{"formula": "Σ9(221)[1-10] STGB in CsCl-type RuAl with W substituted for Al", "case": "1.25 solute atoms/nm²", "xc": "r2SCAN meta-GGA", "remark": "not checked against measurements; the solute's site lies off the boundary plane", "segregation energy relative to the equivalent site in bulk RuAl (negative if bound), most stable site [eV]": 0.39}